First-principles data

CdZnTeSe in I212121
functional: r2SCAN
refractive index n_a (E ∥ a): 2.685
n (E ∥ b): 2.694
refractive index n_c (E ∥ c): 2.665

Ag3P11 in Cm
functional: r2SCAN
refractive index for light polarized at θ = 5° from z and φ = 180° from x: 3.168
n (E ∥ b): 3.265
refractive index for light polarized at θ = 85° from z and φ = 0° from x: 3.301